Calculated properties

We ran r2SCAN+rVV10 on Ag2MnSiSe4 (space group Pmn21, #31) and found that its rms displacement at 298 K (Ag, a) is 0.237 Å, its rms displacement at 298 K (Ag, b) is 0.190 Å, its rms displacement at 298 K (Ag, c) is 0.175 Å, its rms displacement at 298 K (Mn, a) is 0.145 Å, its rms displacement at 298 K (Mn, b) is 0.161 Å and its rms displacement at 298 K (Mn, c) is 0.156 Å. We ran DFT-r2SCAN on LaInO3 (space group P21/m) and found that its rms displacement at 298 K (La, a) is 0.082 Å, its rms displacement at 298 K (La, b) is 0.071 Å, its rms displacement at 298 K (La, c) is 0.077 Å, its rms displacement at 298 K (In, a) is 0.075 Å, its rms displacement at 298 K (In, b) is 0.066 Å and its rms displacement at 298 K (In, c) is 0.089 Å. When Ca5Te4S (space group Immm, #71) is calculated with r2SCAN+rVV10, the rms displacement at 298 K (S, a) is 0.097 Å, the rms displacement at 298 K (S, b) is 0.127 Å and the rms displacement at 298 K (S, c) is 0.098 Å. We ran r2SCAN+U on La2MgMnO6 (space group R-3, #148) and found that its rms displacement at 298 K (La, c) is 0.076 Å, its rms displacement at 298 K (La, perpendicular to c) is 0.074 Å, its rms displacement at 298 K (Mg, c) is 0.067 Å, its rms displacement at 298 K (Mg, perpendicular to c) is 0.068 Å, its rms displacement at 298 K (Mn, c) is 0.056 Å and its rms displacement at 298 K (Mn, perpendicular to c) is 0.056 Å. When RbLa9Ir4O24 (space group I4/m, #87) is calculated with DFT-r2SCAN, the rms displacement at 298 K (Rb, c) is 0.080 Å, the rms displacement at 298 K (Rb, perpendicular to c) is 0.172 Å, the rms displacement at 298 K (La, c) is 0.069 Å, the rms displacement at 298 K (La, perpendicular to c) is 0.087 Å, the rms displacement at 298 K (Ir, c) is 0.054 Å and the rms displacement at 298 K (Ir, perpendicular to c) is 0.069 Å. We ran r2SCAN+rVV10 on BeBr2 (space group Ibam, #72) and found that its rms displacement at 298 K (Be, a) is 0.177 Å, its rms displacement at 298 K (Be, b) is 0.171 Å, its rms displacement at 298 K (Be, c) is 0.128 Å, its rms displacement at 298 K (Br, a) is 0.183 Å, its rms displacement at 298 K (Br, b) is 0.178 Å and its rms displacement at 298 K (Br, c) is 0.143 Å. We ran r2SCAN+rVV10 on BaS3 (space group P-421m, #113) and found that its rms displacement at 298 K (Ba, c) is 0.096 Å, its rms displacement at 298 K (Ba, perpendicular to c) is 0.113 Å, its rms displacement at 298 K (S, c) is 0.115 Å and its rms displacement at 298 K (S, perpendicular to c) is 0.105 Å. We ran DFT-r2SCAN on Ag2MgGeS4 (space group Pmn21, #31) and found that its rms displacement at 298 K (Ag, a) is 0.202 Å, its rms displacement at 298 K (Ag, b) is 0.163 Å, its rms displacement at 298 K (Ag, c) is 0.159 Å, its rms displacement at 298 K (Mg, a) is 0.124 Å, its rms displacement at 298 K (Mg, b) is 0.134 Å and its rms displacement at 298 K (Mg, c) is 0.130 Å.